Simulation summary

compound, symmetry, system, functional, remark, result
FePt2Ga(100), #139, 3.9 Å film, HSE06, "doubtful: the cells may be in different spin or electronic states, so their differences needn't come from the stated change", spin polarization P close to the Fermi level -6.84 %; maximum atom-resolved spin moment 3.544 μ_B
Cd2ZnSe3(110), #36, 8.2 Å film, GAM, -, electron affinity 4.01 eV
MoNiB2, P21/m, -, r2SCAN+rVV10, -, atomic volume 9.1 Å³ per atom
Ta5Au(100), #65, 3.4 Å film, r²SCAN, -, work function Φ 3.80 eV